r2SCAN with spin–orbit coupling gives VIrPt2 (P4/mmm) an orbital moments (spins along c, V) of -0.022 μB, an orbital moments (spins along c, Ir) of 0.089 μB, an orbital moments (spins along c, Pt) of 0.038 μB, an orbital moments (spins along a, Ir) of 0.079 μB and an orbital moments (spins along a, Pt) of 0.032 μB.

r2SCAN with spin–orbit coupling predicts that VFe4Ga (C2/m) has an orbital moments (spins along [1 0 −0.21], V) of -0.023 μB.

r2SCAN with spin–orbit coupling predicts that Tl2MnSnSe4 (I-42m) has an orbital moments (spins along a, Mn) of 0.015 μB and an orbital moments (spins along [0 1 −0.12], Mn) of 0.015 μB.

r2SCAN with spin–orbit coupling gives MnFe2NiN (P4/mmm) an orbital moments (spins along c, Mn) of 0.022 μB, an orbital moments (spins along c, Fe) of 0.060 μB, an orbital moments (spins along a, Mn) of 0.014 μB and an orbital moments (spins along a, Fe) of 0.065 μB.

r2SCAN with spin–orbit coupling predicts that CaCoSi2 (R-3m) has an orbital moments (spins along c, Si) of 0.001 μB, an orbital moments (spins along a, Co) of 0.053 μB and an orbital moments (spins along a, Si) of 0.003 μB.

r2SCAN with spin–orbit coupling predicts that KCo2S2 (I4/mmm) has an orbital moments (spins along c, Co) of 0.080 μB, an orbital moments (spins along c, S) of 0.002 μB and an orbital moments (spins along a, S) of 0.002 μB.

r2SCAN with spin–orbit coupling gives Zr2V3Mn (R-3m) an orbital moments (spins along c, Mn) of -0.007 μB, an orbital moments (spins along a, V) of -0.026 μB and an orbital moments (spins along a, Mn) of 0.005 μB.

r2SCAN with spin–orbit coupling gives Mg2FeSbO6 (R3) an orbital moments (spins along [−0.02 1 0.03], Fe) of 0.015 μB and an orbital moments (spins along [1 0.46 0.27], Fe) of 0.015 μB.

r2SCAN with spin–orbit coupling gives FeCu4ZnAl2 (P4/mmm) an orbital moments (spins along c, Fe) of 0.036 μB and an orbital moments (spins along a, Fe) of 0.051 μB.

r2SCAN with spin–orbit coupling gives EuClF (P4/nmm) an orbital moments (spins along c, Eu) of -0.009 μB and an orbital moments (spins along a, Eu) of -0.005 μB.

r2SCAN with spin–orbit coupling gives Fe2Ni8As (C2/m) an orbital moments (spins along b, Fe) of 0.053 μB and an orbital moments (spins along [−0.13 0 1], Fe) of 0.053 μB.

r2SCAN with spin–orbit coupling gives MgMn2I6 (C2/m) an orbital moments (spins along [3 0 −1], Mn) of 0.026 μB and an orbital moments (spins along b, Mn) of 0.026 μB.